Q: What does DFT (r2SCAN) give for CaFe3Si2 (P63/mmc)?
A: The d$_{NN}$(Fe–Si) is 2.33 Å, the Fe–Fe nearest-neighbor distance is 2.47 Å and the d$_{NN}$(Ca–Si) is 3.09 Å.

Task: estimate the r2SCAN+rVV10 result for C26H28CdN4O8 (P-1).
Answer: d$_{NN}$(H–O) 0.98 Å, d$_{NN}$(N–H) 1.02 Å, d$_{NN}$(H–C) 1.08 Å, d$_{NN}$(C–O) 1.26 Å, d$_{NN}$(N–C) 1.32 Å and C–C nearest-neighbor distance 1.39 Å

Q: What does r2SCAN+rVV10 give for PtLa$_{2}$Te (#160)?
A: The d$_{NN}$(La–Pt) is 2.97 Å and the d$_{NN}$(La–Te) is 3.34 Å.

Q: What does DFT (r2SCAN) give for Ti$_{3}$CaSr$_{2}$O$_{9}$ (#123)?
A: The d$_{NN}$(Ti–O) is 1.91 Å, the d$_{NN}$(Ca–O) is 2.71 Å and the d$_{NN}$(Sr–O) is 2.75 Å.

Q: What does DFT (r2SCAN) give for NiMn$_{4}$Hf$_{5}$ (#123)?
A: The d$_{NN}$(Hf–Mn) is 2.69 Å and the d$_{NN}$(Hf–Ni) is 2.75 Å.

Q: What does r2SCAN+rVV10 give for Nb3WTe6Se2 (Imm2)?
A: The d$_{NN}$(Nb–Se) is 2.57 Å, the d$_{NN}$(W–Se) is 2.58 Å, the d$_{NN}$(Nb–Te) is 2.78 Å and the d$_{NN}$(W–Te) is 2.78 Å.

Q: What does DFT (r2SCAN) give for LiSrNpO5 (C2/c)?
A: The d$_{NN}$(Np–O) is 1.92 Å, the d$_{NN}$(Li–O) is 1.98 Å and the d$_{NN}$(Sr–O) is 2.43 Å.

Task: estimate the r2SCAN+U result for Cr$_{10}$BaO$_{15}$ (#64).
Answer: d$_{NN}$(Cr–O) 1.93 Å and d$_{NN}$(Ba–O) 2.73 Å

Task: estimate the DFT (r2SCAN) result for Fe2Ni3Al (Cmmm).
Answer: d$_{NN}$(Fe–Ni) 2.47 Å and d$_{NN}$(Ni–Al) 2.47 Å

Task: estimate the DFT (r2SCAN) result for Pd$_{3}$MgK$_{2}$F$_{12}$ (#12).
Answer: d$_{NN}$(Pd–F) 1.93 Å, d$_{NN}$(Mg–F) 1.96 Å and d$_{NN}$(K–F) 2.81 Å

Task: estimate the DFT (r2SCAN) result for Pt12Si5 (P4/n).
Answer: d$_{NN}$(Pt–Si) 2.35 Å

Q: What does DFT (r2SCAN) give for Sn$_{2}$AuBa$_{2}$ (#12)?
A: The d$_{NN}$(Au–Sn) is 2.82 Å, the d$_{NN}$(Ba–Au) is 3.46 Å and the d$_{NN}$(Ba–Sn) is 3.49 Å.

Task: estimate the DFT (r2SCAN) result for Ga$_{5}$CoZr$_{3}$ (#189).
Answer: d$_{NN}$(Co–Ga) 2.54 Å, Ga–Ga nearest-neighbor distance 2.57 Å and d$_{NN}$(Zr–Co) 2.62 Å

Task: estimate the DFT (r2SCAN) result for Al$_{7}$Ag$_{5}$ (#6).
Answer: d$_{NN}$(Ag–Al) 2.75 Å, Al–Al nearest-neighbor distance 2.77 Å and Ag–Ag nearest-neighbor distance 2.80 Å

Task: estimate the DFT (r2SCAN) result for ZrTaZn6 (P4/mmm).
Answer: d$_{NN}$(Ta–Zn) 2.75 Å, Zn–Zn nearest-neighbor distance 2.75 Å and d$_{NN}$(Zr–Zn) 2.80 Å

Q: What does r2SCAN+rVV10 give for C8H5NO5 (P21/c)?
A: The d$_{NN}$(C–H) is 1.08 Å, the d$_{NN}$(C–O) is 1.22 Å, the d$_{NN}$(O–N) is 1.23 Å and the C–C nearest-neighbor distance is 1.37 Å.

Task: estimate the r2SCAN+rVV10 result for Ba$_{3}$Se$_{2}$S (#71).
Answer: d$_{NN}$(Ba–S) 3.22 Å and d$_{NN}$(Ba–Se) 3.27 Å

Task: estimate the DFT (r2SCAN) result for AgNiSe2 (R-3m).
Answer: d$_{NN}$(Ni–Se) 2.47 Å and d$_{NN}$(Ag–Se) 2.83 Å

Q: What does r2SCAN+U give for MnTi3Sb2(PO4)6 (P1)?
A: The d$_{NN}$(P–O) is 1.50 Å, the d$_{NN}$(Ti–O) is 1.82 Å, the d$_{NN}$(Mn–O) is 2.03 Å and the d$_{NN}$(Sb–O) is 2.03 Å.

Q: What does DFT (r2SCAN) give for PdY$_{2}$La (#123)?
A: The d$_{NN}$(Y–Pd) is 3.04 Å and the La–La nearest-neighbor distance is 3.61 Å.

Q: What does r2SCAN+rVV10 give for BaAs$_{2}$S$_{4}$ (#9)?
A: The d$_{NN}$(As–S) is 2.18 Å and the d$_{NN}$(Ba–S) is 3.21 Å.

Task: estimate the DFT (r2SCAN) result for RuCr$_{2}$V$_{3}$ (#123).
Answer: d$_{NN}$(V–Cr) 2.53 Å and d$_{NN}$(V–Ru) 2.59 Å

Q: What does DFT (r2SCAN) give for Pt$_{2}$SrAs$_{2}$ (#14)?
A: The d$_{NN}$(Pt–As) is 2.49 Å and the d$_{NN}$(Sr–Pt) is 3.17 Å.

Q: What does r2SCAN+rVV10 give for C$_{11}$H$_{16}$ClN$_{3}$O$_{6}$S$_{2}$ (#2)?
A: The d$_{NN}$(H–N) is 1.01 Å, the d$_{NN}$(C–H) is 1.08 Å, the d$_{NN}$(C–N) is 1.35 Å, the C–C nearest-neighbor distance is 1.38 Å, the d$_{NN}$(C–O) is 1.43 Å and the d$_{NN}$(O–S) is 1.44 Å.

Q: What does DFT (r2SCAN) give for Mg4SnGe (P4/mmm)?
A: The d$_{NN}$(Mg–Ge) is 2.81 Å and the d$_{NN}$(Mg–Sn) is 2.88 Å.

Task: estimate the DFT (r2SCAN) result for CuCoTi$_{2}$ (#123).
Answer: d$_{NN}$(Ti–Co) 2.62 Å and d$_{NN}$(Ti–Cu) 2.62 Å

Q: What does DFT (r2SCAN) give for ZnAuZrMg (#216)?
A: The d$_{NN}$(Mg–Au) is 2.86 Å, the d$_{NN}$(Mg–Zn) is 2.86 Å and the d$_{NN}$(Zr–Au) is 2.86 Å.

Task: estimate the r2SCAN+rVV10 result for YNaCl$_{4}$ (#13).
Answer: d$_{NN}$(Y–Cl) 2.55 Å and d$_{NN}$(Na–Cl) 2.72 Å

Task: estimate the r2SCAN+rVV10 result for Ta$_{2}$CoSe$_{5}$ (#63).
Answer: d$_{NN}$(Co–Se) 2.34 Å and d$_{NN}$(Ta–Se) 2.55 Å

Q: What does r2SCAN+rVV10 give for InRbS$_{2}$ (#15)?
A: The d$_{NN}$(In–S) is 2.46 Å and the d$_{NN}$(Rb–S) is 3.31 Å.

Task: estimate the DFT (r2SCAN) result for AuTa$_{5}$ (#65).
Answer: Ta–Ta nearest-neighbor distance 2.79 Å and d$_{NN}$(Ta–Au) 2.86 Å

Q: What does DFT (r2SCAN) give for Ru$_{3}$LaBa$_{4}$O$_{12}$ (#8)?
A: The d$_{NN}$(Ru–O) is 1.90 Å, the d$_{NN}$(La–O) is 2.33 Å and the d$_{NN}$(Ba–O) is 2.66 Å.